{"compound": "Co3InPbSn", "space_group": "P6/mmm, No. 191", "method": "r²SCAN", "net moment [μB per atom]": 0.0}